DFT results

Si (Fd-3m), Si vacancy at the 90° Shockley partial, Burgers vector 1/6⟨112⟩, line along ⟨110⟩, glide plane (111), core structure: glide set, with the double-period reconstruction, one defect per 15.4 Å of line
functional: r2SCAN
remark: this method missed its lab check
defect–dislocation binding energy at EF = EV + 0.07 eV, positive for attraction: 2.02 eV
defect–dislocation binding energy at EF = EV + 0.59 eV, positive for attraction: 1.99 eV

copper (#225), Ge solute substituting for Cu at the 60° dislocation with Burgers vector 1/2⟨110⟩, b = 1/2⟨110⟩, ξ ∥ ⟨110⟩, (111) glide plane, defect repeated periodically every 7.6 Å along the line
functional: r2SCAN on PBEsol geometries
remark: this method missed its lab check
defect–dislocation interaction energy, with attraction counted as positive: 0.15 eV